Calculated properties

* Ti6SiC2F6 (space group P-31m): rMS-RPBEl (remark: doubtful: it includes the strain energy of another functional's geometry) excess enthalpy over a mechanical mixture of P-3m1 Ti2CF2 and P-3m1 Ti2SiF2 134.8 meV atom⁻¹
* Ti6Si2CF6 (space group P-31m): r2SCAN+D3(BJ) (remark: doubtful: the cell and its end members may not have kept one structure) excess enthalpy over a mechanical mixture of P-3m1 Ti2CF2 and P-3m1 Ti2SiF2 122.9 meV atom⁻¹